DFT results

According to r2SCAN, an O atom (bonded to 2 In and 1 Ga; 2.51 Å from the defect) at an O vacancy holding two H (charge 0; as two H on metals; the missing O was bonded to 4 In; nearest metals In at 2.1 Å, In at 2.2 Å, In at 2.5 Å, In at 2.5 Å and Ga at 3.6 Å) in amorphous In-Ga-Zn-O (In:Ga:Zn = 3:1:2) (remark: not checked against measurements; a learned potential made the glass; with the core hole its sign may differ) has an initial-state chemical shift of the O 1s binding energy from its mean in the defect-free film of -0.41 eV and a ΔE_B(O 1s, initial state) with respect to the same site in the defect-free cell of -0.38 eV.
At the r2SCAN+rVV10 level, a stepped Al(100) surface with a single Ta adatom at a close-packed step (remark: the adatom is metastable, as it's lower once it enters or rearranges the surface) shows a nearest-neighbor Al distance at the step foot of 2.53 angstrom and a magnitude of the Hirshfeld-partitioned spin moment at the step foot of 0.63 μB.
According to optB88-vdW//rev-vdW-DF2, the reaction HCHO* → HCO* + H* on Ru(0001) precovered with 1.3 DMBD per nm² (1.59 nm² cell, dmbd: 2,3-dimethylbutadiene) (remark: the same calculation in rev-vdW-DF2 missed its lab check on clean surfaces' barriers) has an activation energy from the adsorbed reactant of 0.24 eV.
At the HSE06 ΔSCF on r2SCAN geometries level, a Si dopant on an Al site complexed with a Zr dopant on an Al site in α-Al2O3 in R-3c (charge 0, atom: O with 1 Si at 1.72 Å and 3 Al at 1.89 to 2.13 Å, 1.7 Å from the defect) (remark: such values missed their lab check) shows an E_B(O 1s) − E_B(O 1s, perfect crystal) of 0.62 eV.
According to r2SCAN, a Zn atom (neighbours O at 1.91, 1.98 and 2.06 Å; H at 1.65 Å; nearest metal Zn at 2.69 Å; 1.65 Å from the defect) at an O vacancy holding one H (charge +1; as H on metal; the missing O was bonded to 1 In and 3 Zn; nearest metals Zn at 2.0 Å, Zn at 2.1 Å, In at 2.4 Å, Zn at 2.8 Å and Zn at 3.4 Å) in amorphous In-Zn oxide (In:Zn = 1:3) (remark: such values missed their lab check; a learned potential made the glass) has a ⁶⁷Zn quadrupolar coupling constant C_Q of 14.2 MHz and a η_Q of 0.55.
According to PBEsol on HSE06 geometries, a Sr dopant on a Hf site complexed with a Zr dopant on a Hf site in monoclinic HfO2 in P2_1/c (charge -1, spin 1/2, about C1 symmetry, nucleus: Hf with 7 O at 2.02 to 2.42 Å, 2.03 Å from the atom with the most spin) (remark: the isotropic part lacks core polarization) has an A_iso(¹⁷⁷Hf) of -16.8 MHz and an axial part (A∥ − A_iso)/2 of the ¹⁷⁷Hf hyperfine tensor of -0.70 MHz.
At the r2SCAN molecular dynamics level, the arsenic recoil atom in AlAs in F-43m (bonded to 4 Al, 144-atom cell at 0 K, kicked about 3° off [100], 52° from pointing at a bonded neighbour, on a line that passes 1.9 Å from the Al atom 4.3 Å ahead, one trajectory after a recoil of 13.1 eV) shows a residual misplaced atom count (interstitial, shifted or anti-site) of 1, a number of atoms that replaced another atom of the same element of 0.00 and a final distance of the primary recoil atom from its original lattice site of 1.9 angstrom.
At the r2SCAN ΔSCF level, an In atom (neighbours O at 2.12, 2.17, 2.17, 2.21 and 2.36 Å; H at 1.92 Å; nearest metal In at 3.14 Å; 1.92 Å from the defect) at an O vacancy holding one H (charge +1; as H on metal; the missing O was bonded to 3 In and 1 Zn; nearest metals In at 2.1 Å, In at 2.2 Å, Zn at 2.6 Å, In at 2.7 Å and Zn at 2.9 Å) in amorphous In-Ga-Zn oxide (In:Ga:Zn = 3:1:1) (remark: not checked against measurements; a learned potential made the glass; without the cell's charged background, about 0.2 eV higher per unit of positive charge) shows an In 3d core-level binding energy shift relative to the In average in the defect-free film of 0.08 eV.
According to PBE0-D3(BJ)//ωB97X-D3(BJ), the gas-phase dissociative ionization e⁻ + Mn(EtCp)(OH) → Mn(OH)⁺ + EtCp + 2 e⁻ (remark: not checked against measurements) has a reaction threshold energy from thermochemistry at 0 K of 10.58 eV.
According to r2SCAN+rVV10, the etch step SF6(g) → 6 F (each on 3 Ti) + S (on 3 Ti) (SF6 breaking its S-F bond) on TiN(111), Ti-terminated, no adsorbates (0.93 nm² cell) (remark: not checked against measurements; its electronic state is in doubt; r2SCAN+rVV10's magnetism here may be an artefact) has an E_ads before reaction (negative = bound) of -0.21 eV.
According to r2SCAN, an O atom (bonded to 2 In and 2 Zn; 3.48 Å from the defect) at an O vacancy (charge +2; the missing O was bonded to 1 In and 3 Zn; nearest metals Zn at 1.9 Å, Zn at 2.3 Å, In at 2.3 Å, Zn at 2.6 Å and Zn at 2.9 Å) in amorphous In-Zn oxide (In:Zn = 1:2) (remark: such values missed their lab check; a learned potential made the glass) has a nuclear quadrupole coupling constant C_Q of ¹⁷O of -1.93 MHz and a η_Q of 0.84.
At the transition-state theory on RPBE//r2SCAN+rVV10 level, the reaction P(SiH3)3(g) → P(SiH3)2* + SiH3* (dissociative adsorption) at neighbouring atoms of two dimers in one row (bare Si and bare Si) on 2×1-reconstructed Si(001), otherwise H-terminated (2.36 nm² cell) (remark: r2SCAN+rVV10 missed its lab check on barriers; a lower path may exist) shows a common logarithm of the rate constant in s⁻¹ for the adsorbed reactant to cross the barrier at 400 °C of 11.5, a common logarithm of the rate constant in s⁻¹ for the adsorbed reactant to cross the barrier at 600 °C of 11.8, a common logarithm of the rate constant in s⁻¹ for the adsorbed reactant to cross the barrier at 800 °C of 11.9 and a common logarithm of the rate constant in s⁻¹ for the adsorbed reactant to cross the barrier at 1000 °C of 12.1.